First-principles data

monoclinic MgCd2WO6 in P21/c, #14 / DFT (r2SCAN) / calculated least direct gap with spin-orbit coupling 3.10 eV
orthorhombic HfZr3N in Pmn21, #31 / DFT (r2SCAN) (remark: metallic, and in good metals electrons carry most of the heat) / bulk over shear modulus 1.96 / longitudinal sound speed 5.12 km/s / transverse sound speed 2.82 km/s / mean sound speed 3.14 km/s / Debye temperature 350 K / minimum lattice thermal conductivity 0.84 W/(m K)
monoclinic AuRhCl4 in C2/c, #15 / r²SCAN+rVV10 / electron mass (at 5° from [10−1]) 2.9 m_e / electron mass (along b) 8.5 m_e / electron mass (at 11° from [101]) 12 m_e
CuTaTe3 in Pnma / r²SCAN+rVV10 / field gradient Vzz (Cu) 3.04 ×10²¹ V/m² / field gradient's asymmetry (Cu) 0.02 / quadrupole coupling size (Cu) 16.2 MHz / highest NQR line (Cu) 8.09 MHz / field gradient Vzz (Ta) -13.3 ×10²¹ V/m² / field gradient's asymmetry (Ta) 0.58
orthorhombic Cs4Ru2OCl10 in Pbca, #61 / hybrid DFT (HSE06) / calculated band gap 1.7 eV
orthorhombic Pt3Sn2 in Cmcm, #63 / DFT (r2SCAN) / reflectance (450 nm) 53 % / reflectance (550 nm) 51 % / reflectance (633 nm) 55 % / reflectance (650 nm) 56 %
tetragonal Ca2RhZn3Ge4 in P-4m2, #115 / DFT (r2SCAN) / states at the Fermi level per eV per atom of its element (Ca 3d) 0.26 / states at the Fermi level per eV per atom of its element (Rh 4d) 0.88 / states at the Fermi level per eV per atom of its element (Zn 3d) 0.015 / states at the Fermi level per eV per atom of its element (Ge 4s) 0.055 / states at the Fermi level per eV per atom of its element (Ge 4p) 0.37
RbNpNbO6 in Imma / r²SCAN shifted to the HSE06 gap / refractive index at long wavelengths 2.09 / electronic permittivity 4.38 / refractive index at 589 nm 2.18 / birefringence at long wavelengths 0.039 / birefringence at 589 nm 0.046 / Abbe number 17
orthorhombic Hf4AlN2 in Cmcm, #63 / DFT (r2SCAN) / bulk modulus 185 GPa
orthorhombic Ti6ZnC4 in Cmcm, #63 / DFT (r2SCAN) / colour CIELAB (L*) 73 / colour CIELAB (a*) 1 / colour CIELAB (b*) -2 / colour CIELAB (C*) 2
tetragonal Hf3Se in I-4, #82 / DFT (r2SCAN) / resistivity times mean free path along worst axis 40.0 ×10⁻¹⁶ Ω m²
rhombohedral InSnCl3 in R3c, #161 / hybrid DFT (HSE06) / calculated least direct gap 3.77 eV / calculated band gap with spin-orbit coupling 3.65 eV / calculated least direct gap with spin-orbit coupling 3.72 eV
Na3PaF8 in Pm-3m / r²SCAN shifted to the HSE06 gap / refractive index at long wavelengths 1.49 / electronic permittivity 2.23 / refractive index at 589 nm 1.51 / Abbe number 58 / onset of direct absorption at 1 per μm 6.77 eV / calculated onset above band gap 0.15 eV
monoclinic CsRb2InCl6 in P21/c, #14 / r²SCAN+rVV10 / field gradient Vzz (Cs) 5.51 ×10²¹ V/m² / field gradient's asymmetry (Cs) 0.95 / quadrupole coupling size (Cs) 0.457 MHz / highest NQR line (Cs) 0.088 MHz / field gradient Vzz (Rb) 3.09 ×10²¹ V/m² / field gradient's asymmetry (Rb) 0.49
tetragonal Fe3Pt2 in P4/mmm, #123 / DFT (r2SCAN) / unscreened plasma energy of free electrons 6.08 eV / least unscreened plasma energy over polarisations 5.30 eV / lowest plasmon 22.46 eV / sunlight absorbed by an opaque piece 38 % / daylight through a 10 nm film 16 % / width of hyperbolic range 0.00 eV
triclinic Li6Zn3(BO3)4 in P-1, #2 / DFT (r2SCAN) / elastic constant (C11) 202 GPa / elastic constant (C12) 56.4 GPa / elastic constant (C13) 71.5 GPa / elastic constant (C22) 108 GPa / elastic constant (C23) 77.5 GPa / elastic constant (C33) 136 GPa